Computed values

monoclinic HfO2 (space group P21/c), Si on Hf's site next to Sn on Hf's site, charge -1, spin 1/2, about C1 symmetry, nucleus: O with 2 Hf at 2.04 to 2.06 Å and 1 Sn at 2.16 Å, 2.16 Å from the atom with the most spin
functional: DD-PBE0 on HSE06 geometries
remark: this charge is never the stable one
isotropic hyperfine interaction with the oxygen-17 nucleus: -29.5 MHz
¹⁷O anisotropic hfi parameter (A∥ − a)/2: -8.22 MHz
eQV_zz/h at the ¹⁷O nucleus: 1.24 MHz
spin density integrated over the atom's Voronoi cell: 0.053 electrons

amorphous In-Zn oxide (In:Zn = 1:3), O atom (bonded to 1 In and 3 Zn at 1.95 to 2.12 Å) (the lower in coupling of 2 such), defect-free, quenched sample 6
functional: LAK on r2SCAN geometries
remark: such values missed their lab check; a learned potential made the glass
¹⁷O NMR quadrupolar coupling parameter C_Q: -2.50 MHz

AlRh (space group No. 221), vacancy-mediated Bi diffusion, on the Rh sublattice, in a pair with one Rh vacancy
functional: DFT (r2SCAN)
remark: not checked against measurements; an upper bound; activation energies built on it missed their lab check
barrier to long-range 3D migration: 3.40 eV
E_saddle,max (solute hops) − E_min (solute–vacancy pair): 1.61 eV

B3-type Al₀.₇₅Sc₀.₂₅N with cation-site occupancies of 8.33% Ca and 8.33% Ti, cell and ions relaxed to zero stress, single Al₂₈Sc₁₂Ti₄Ca₄N₄₈ SQS cell
functional: DFT (LDA)
remark: not checked against measurements
a lattice parameter: 4.539 Å

MFM capacitor at V = 0 (film: Pca21 Hf₀.₅Zr₀.₅O₂ (001), both electrodes: W (110)), 8 cation planes thick, ordered alloy, bcc W strained to fit the film, abrupt single-domain model, polarization counted from cubic fluorite, with Zr in place of all the outermost cations at its top interface, polarized toward the top interface, planes counted from the interface that the polarization points away from
functional: r2SCAN+rVV10
remark: not checked against measurements
mean net Bader charge on the cations of cation layer 7: 2.66 e
mean net Bader charge on the cations of cation layer 8: 2.28 e

Ga on In's site near the interface of amorphous HfO2 on amorphous In2O3, 3.1 Å into the amorphous In2O3 from interface 1
functional: DFT (r2SCAN)
remark: one site in one model; a metastable level in HSE06; the glass itself may hold the carrier; involves a charge at which the stack's own anions bond to each other; the same calculation in HSE06 missed its lab check
E(+2/+1) − EV, with EV of amorphous In₂O₃: 1.11 eV

gallium zinc oxide (amorphous, 1 Ga per 5 Zn), O atom (neighbours Zn at 1.93 Å (which has 4 O), Zn at 1.98 Å (4 O), Zn at 1.99 Å (3 O), Zn at 2.23 Å (4 O); 3.94 Å from the defect) at an O vacancy (charge +2; the missing O was bonded to 4 Zn; nearest metals Zn at 2.0 Å, Zn at 2.2 Å, Zn at 2.6 Å, Zn at 2.9 Å and Zn at 3.3 Å)
functional: DFT (r2SCAN)
remark: not checked against measurements; a learned potential made the glass; without the cell's charged background, about 0.2 eV higher per unit of positive charge; with the core hole its sign may differ
initial-state chemical shift of the O 1s binding energy from its mean in the defect-free film: 0.53 eV
initial-state O 1s core-level shift (CLS) from the same atom's binding energy in the pristine structure: 0.82 eV

ZB AsGa, complex of a Ga monovacancy and substitutional Si on the Ga site, charge 0, spin 1, about C1 symmetry, nucleus: Ga with 4 As at 2.45 to 2.47 Å, 2.45 Å from the atom with the most spin
functional: DD-PBE0 on HSE06 geometries
remark: the ground state is unsure
spin density integrated over the atom's Voronoi cell: 0.016 electrons

Al-substituted Si₃Ge (P-4m2, 0.521% of Si atoms replaced, dopant density 1.9×10²⁰ cm⁻³), ordered alloy, periodic neutral dopants, 2Si+2Ge neighbor site, undoped r2SCAN lattice parameters, site sym. mm2, w/o SOC
functional: LAK on r2SCAN geometries
remark: not checked against measurements; another form is close in energy, and other methods may prefer it
EV − EF (undoped host with the same number of holes in jellium): 0.120 eV

rearranged form of fluorinated β-Ga2O3(010), with terminal F and bridging F, recoil ejection of F from the surface, kick 25° from the outward normal at a random open azimuth to the F atom, which has 1 F-Ga bond to the surface and is outermost, 1.37 nm² cell at 0 K, one trajectory after a recoil of 6.078 eV
functional: r2SCAN molecular dynamics
peak retarding force on the recoiling fluorine atom: 4.24 eV/Å
outward normal displacement of F at peak force: 0.48 Å
exit angle relative to the surface normal as the fluorine breaks free: 48 degrees
in-plane kinetic energy of F on leaving the surface: 0.38 eV
slab kinetic energy as the F atom clears the surface: 0.16 eV
maximum displacement magnitude among slab atoms when the F recoil has just cleared the surface: 0.33 Å

amorphous In-Ga oxide (In:Ga = 2:1), O atom (bonded to 2 In and 2 Ga; 3.22 Å from the defect) at an O vacancy (charge 0; the missing O was bonded to 2 In and 2 Ga; nearest metals Ga at 1.6 Å, In at 2.1 Å, Ga at 2.2 Å, In at 2.4 Å and Ga at 3.4 Å)
functional: DFT (r2SCAN)
remark: such values missed their lab check; a learned potential made the glass; the structure isn't a minimum in HSE06; the sign means little, as η is near 1
¹⁷O NMR quadrupolar coupling parameter C_Q: 2.22 MHz
EFG tensor asymmetry: 0.93

the first transition state in the aqueous cleavage of the Ge-O bond of GeF3-OSi(OH)3 (a cluster model of a silicate of Ge) by water, 3 further explicit waters, in pure water, associative path; at this point: Ge-O forms
functional: ωB97M-V/SMD//B3LYP-D4
Wiberg bond order between the central Ge and the leaving O: 0.85
intrinsic atomic orbital (IAO) charge on the Ge center: 2.00 e
IAO partial charge of the leaving oxygen atom: -0.96 e

clean RuAl(110) slab, Ru atom (bonded to 6 C, and to 2 Ru and 2 Al of the surface) of intact adsorbed RuCp2, areal coverage of 1.00 per square nanometer
functional: RPBE ΔSCF on r2SCAN+rVV10 geometries
remark: its lab check passed, but had no case like this; partly dissociated, with a bond stretched by over 18%; at best metastable, as a reacted form is lower; less sure for a transition metal in a compound
Ru 3d5/2 BE shift from the substrate signal: 0.96 eV

clean Si₀.₅Ge₀.₅(100)-p(2×2) with buckled dimers, C atom (bonded to 2 H and C, and to Si of the surface) of intact adsorbed C2H4, areal coverage of 0.82 per square nanometer
functional: r2SCAN ΔSCF on r2SCAN+rVV10 geometries
remark: not checked against measurements; one random arrangement of the alloy
ΔBE(C 1s) vs. C bonded to 2 H and C in C₂H₄(g): -2.09 eV
C 1s chemical shift in the initial-state approximation, referenced to carbon bonded to 2 H and one C in the free C₂H₄ molecule: 0.59 eV
C 1s final-state shift vs. C with 2 H and one C as nearest neighbors in C₂H₄ vapor: -2.68 eV

first transition state in the aqueous cleavage of the Ge-O bond of Ge(GeH3)2(OH)-OGeH3 (a cluster model of germanium's native oxide) by OH⁻, 3 further explicit waters, etchant at 1 mol/L, associative path; at this point: Ge-O forms and H transfer
functional: ωB97M-V/SMD//B3LYP-D4
Wiberg bond order between the central Ge and the leaving O: 0.66
intrinsic atomic orbital (IAO) charge on the Ge center: 0.90 e
IAO partial charge of the leaving oxygen atom: -0.93 e
Ge-O Wiberg bond order (forming bond): 0.12

Y at the coincidence interface of Cu(111) with Ta-terminated trigonal Ta2N(0001), one solute atom per 0.72 nm², matched at 13:9 surface cells, rotated by 13.9°, Ta2N strained by -1.2% and -1.2%
functional: RPBE
remark: not checked against measurements; an idealized interface, with no sites tried inside the Ta2N
segregation energy at the preferred site with respect to the substitutional position in bulk Cu (negative = exothermic): -0.48 eV